Computed values

When the reaction ZnCl2* + N2H4(g) → ZnCl2(N2H4)* at a top Zn atom (originally bonded to 3 O) on wurtzite-type ZnO(10-10), clean surface (1.34 nm² cell) is calculated with RPBE//r²SCAN+rVV10 (remark: not checked against measurements; a state may be metastable), the ligand uptake energy (negative = exothermic) is -0.90 eV.
When interstitial F next to interstitial H in diamond-cubic Ge (Fd-3m) (at the measured lattice, charge 0, C3v symmetry, local vibrational mode: the highest of 3, mainly a stretch of Ge-H) is calculated with HSE06 (remark: the structure may be metastable in r2SCAN; rough, as the stretch pulls hard on its neighbours), the vibrational wavenumber in the harmonic approximation using a cell with 64 sites and a single k point is 2106 cm^-1.
We ran PBEsol on rescaled r²SCAN geometries on a free-standing 1.05 nm thick (110) film of RuAl (Pm-3m) (5 atomic layers) (remark: this method missed its lab check on elements' work functions) and found that its work function Φ is 4.83 eV.
We ran HSE06 ΔSCF on r²SCAN geometries on a Ga atom (neighbours O at 1.92, 1.93, 2.01, 2.15 and 2.33 Å; H at 1.67 Å; nearest metal Ga at 2.83 Å; 1.67 Å from the defect) at an O vacancy holding one H (charge +1; as H on metal; the missing O was bonded to 1 In, 1 Ga and 2 Zn; nearest metals Ga at 1.9 Å, In at 2.2 Å, Zn at 2.3 Å, Zn at 2.5 Å and Zn at 3.6 Å) in InGaZnO4 quenched into the amorphous state at 270 K ps⁻¹ (remark: not checked against measurements; a learned potential made the glass; includes a lasting rearrangement of the glass; without the cell's charged background, about 0.2 eV higher per unit of positive charge) and found that its gallium 2p core-level binding energy minus its mean value in the film without defects is -0.17 eV.
When gaseous MgCl(OtBu)⁻ (doublet, anion of: (tert-butoxo)chloromagnesium) is calculated with ωB97X-D3(BJ), the distance between the magnesium and chlorine atoms is 2.326 Å, the distance between the magnesium and oxygen atoms is 1.867 Å and the θ(Cl–Mg–O) is 117 deg.
When Ge–H bond cleavage in GeF3-H by HF in aqueous solution (3 further explicit waters, etchant at 1 mol/L, associative path) is calculated with r²SCAN-D4/SMD//B3LYP-D4 (remark: this method missed its lab check; ωB97M-V's barriers for Ge and SiGe are far above those from measured etch rates), the effective activation Gibbs energy at 25 °C (maximum rise above the lowest preceding minimum, reactants included) is 68.5 kJ/mol and the log10(k_Eyring/s⁻¹) per bond at 25 °C with 1 mol/L etchant is 0.8.
When a hafnium substitutional on tantalum in B-tantalum pentoxide (C2/c, no. 15) (with the pure elements as reservoirs) is calculated with HSE06 (remark: a hybrid suits this metal reservoir poorly; not checked against measurements), the ΔH_f (E_F = E_VBM + E_g/2) is -0.46 eV, the equilibrium charge state for a mid-gap Fermi level is -1 e, the charge-state +1 formation energy (E_F at the VB maximum) is 0.08 eV and the charge-state -1 formation energy (E_F at the VB maximum) is 1.92 eV.
When the gas-phase reaction P(NEtMe)3 → P(NEtMe)2 + NEtMe is calculated with r²SCAN-D4//PBE0-D3(BJ) (remark: not checked against measurements), the bond dissociation enthalpy, ΔH_298 is 252.3 kJ/mol.
We ran DD-r²SCAN on a lithium substitutional on gallium neighboring hydrogen at an interstitial site in monoclinic gallium oxide (in its lowest form at each charge) (remark: not checked against measurements) and found that its lowest diagonal component of the elastic dipole tensor in its principal axes, for charge state -1 and a Fermi level at the valence band edge (positive if it swells the crystal) is -1.2 eV, its second-largest principal value of the elastic dipole tensor P_ij at q = -1 with the Fermi level at the valence band edge (positive sign for expansion) is 1.7 eV and its largest principal elastic dipole component, q = -1, Fermi level referenced to and set at the VBM (positive sign for lattice dilation) is 3.9 eV.
When H interstitial near the Si(001) interface with Si3N4 (0.5 Å into the Si from interface 1, bonded to 1 N at charge +1, bonded to 1 Si at charge -1) is calculated with TASK (remark: one site in one model; a metastable level in HSE06; the H stays a proton, with its electrons on the stack's own atoms; its depth differs with its charge; the same calculation in HSE06 missed its lab check), the energy of the +1/0 charge transition level above the valence-band maximum of silicon is 0.94 eV and the energy of the 0/-1 charge transition level above the valence-band maximum of silicon is 0.14 eV.
When the reaction [C4H12NSi]* + Ru(acac)2(CO)2 → [C4H12NSi]Ru(acac)2(CO)* + CO (Ru(acac)2(CO)2 = bis(acetylacetonato)dicarbonylruthenium) at a full inhibitor layer of bis(dimethylamino)dimethylsilane (bound by SiMe2(NMe2)2 + H* → SiC4H12N* + C2H7N; 2.1 per nm²) on amorphous SiO2 with 4.1 OH/nm² (1.45 nm² cell, gas at 10 Pa) is calculated with transition-state theory on r²SCAN+rVV10 (remark: not checked against measurements; one patch of a glass that a learned potential made; the slab has a lower form; with estimated vibrations), the activation energy for reaction out of the adsorbed state from the Arrhenius equation at 250 °C is 2.22 eV, the log10 A (s⁻¹), reaction from the adsorbed state, 250 °C is 11.0, the log10(k/s⁻¹) from the adsorbed state at 250 °C is -10.3, the log10 k_r (reverse reaction, k_r in s⁻¹) at 250 °C is 0.6 and the log10 of the reactive uptake coefficient at 250 °C is -22.4.
We ran HSE06 on wurtzite AlN with Yb on 33.3% of the cation sites (stress-free, one quasi-random Al32Yb16N48 cell) (remark: this method missed its lab check; 4f levels left out) and found that its calculated electronic band gap (counting any defect levels) is 4.16 eV.
When gaseous RhO⁺ (triplet, cation of: rhodium monoxide) is calculated with r²SCAN-D4//ωB97X-D3(BJ) (remark: the singlet is spin-contaminated, so the true gap is probably about twice this), the ΔE_elec(singlet − triplet) is 0.36 eV.
When L12 ScRh3 is calculated with RPBE, the unit-cell parameter a is 3.956 Å. In experiments on ScRh3 (Pm-3m), a = 3.9 Å (Cu3Au type).
When the reaction [C3H9O3Si]* + HfCp(NMe2)3 → NMe2* + [C3H9O3Si]Hf(C5H5)(NMe2)2* (HfCp(NMe2)3 = (cyclopentadienyl)tris(dimethylamido)hafnium) at a full inhibitor layer of trimethoxy(phenyl)silane (bound by SiPh(OMe)3 → SiC9H13O3* + ½ H2; 1.3 per nm²) on bare W(110) (1.48 nm² cell, gas at 10 Pa) is calculated with transition-state theory on r²SCAN+rVV10 (remark: not checked against measurements; with estimated vibrations), the log10 A (s⁻¹), reaction from the adsorbed state, 250 °C is 8.2 and the log10(k/s⁻¹) from the adsorbed state at 250 °C is -13.6.
When cyclo[C(CH3)(SiCl2)CHCHCHCH] adsorbate on the Si-terminated PtSi(011) facet (axes b < a < c) is calculated with optB88-vdW//rev-vdW-DF2 (remark: the same calculation in rev-vdW-DF2 missed its lab check), the ΔE_f [CH4(g)/SiH4(g)/HCl(g)/H2(g) reference] is 2.26 eV.